compound & case & method & remark & dissociation energy at 0 K [eV] \\
\hline
gas-phase dissociation SnMe3(NC4H8)⁻ → SnMe3⁻ + NC4H8 & ligand: pyrrolidino & ωB97M-V//ωB97X-D3(BJ) & not checked against measurements; the ion is at best metastable & 0.65 \\
gas-phase dissociation GeH(NMe2)2⁺ → Ge(NMe2)2⁺ + H & - & ωB97M-V//ωB97X-D3(BJ) & not checked against measurements & 2.77 \\
the gas-phase dissociation NiCl2(NH3)⁻ → NiCl(NH3)⁻ + Cl & - & ωB97M-V//ωB97X-D3(BJ) & not checked against measurements; a ground state's spin is unsure; spin-contaminated & 4.99 \\
gas-phase dissociation EtOH⁺ → CH2CH2OH⁺ (rearranged) + H & parent molecule: ethanol & ωB97M-V//ωB97X-D3(BJ) & not checked against measurements & 0.42 \\
the gas-phase dissociation SiCl(OMe)3⁻ → Si(OMe)3⁻ + Cl & - & ωB97M-V//ωB97X-D3(BJ) & not checked against measurements; the ion is at best metastable & 2.94 \\
gas-phase reaction AgCl(N2)⁻ (weakly bound complex) → AgCl⁻ + N2 & - & ωB97M-V//ωB97X-D3(BJ) & not checked against measurements & 0.06 \\
gas-phase dissociation HfCl(OMe)3⁻ → Hf(OMe)3 + Cl⁻ & - & ωB97M-V//ωB97X-D3(BJ) & not checked against measurements; the ion is at best metastable; a dipole-bound anion wouldn't show in this basis & 1.58 \\
FeF(CO)⁻ + CO dissociation channel of gas-phase FeF(CO)2⁻ & - & ωB97M-V//ωB97X-D3(BJ) & not checked against measurements; unsure, as CCSD(T) disagrees; spin-contaminated & 1.12 \\
gas-phase dissociation Si(O)Me⁻ → SiMe⁻ + O & - & ωB97M-V//ωB97X-D3(BJ) & not checked against measurements & 7.30 \\
gas-phase dissociation GaMeCl2⁺ → GaCl2⁺ + CH3 & - & ωB97M-V//ωB97X-D3(BJ) & not checked against measurements & 1.03 \\
the gas-phase dissociation CHFI2⁻ → CFI2 + H⁻ & - & ωB97M-V//ωB97X-D3(BJ) & not checked against measurements & 4.48 \\
gas-phase dissociation HfCp2F2⁺ → HfCpF2 + Cp⁺ & - & ωB97M-V//ωB97X-D3(BJ) & not checked against measurements & 3.98 \\
gas-phase fragmentation of AlFI⁺ to I⁺ and neutral AlF & - & ωB97M-V//ωB97X-D3(BJ) & not checked against measurements & 3.84 \\
gas-phase dissociation Mo(NtBu)2Me⁻ → Mo(NtBu)Me + NtBu⁻ & - & ωB97M-V//ωB97X-D3(BJ) & not checked against measurements; the double hybrid and the other functionals disagree; a ground state's spin is unsure & 5.63 \\
the gas-phase dissociation Pd(CO)⁻ → Pd⁻ + CO & - & ωB97M-V//ωB97X-D3(BJ) & not checked against measurements & 1.58 \\
gas-phase dissociation Si(vinyl)Cl2⁻ → Si(vinyl)Cl⁻ + Cl & - & ωB97M-V//ωB97X-D3(BJ) & not checked against measurements & 4.51 \\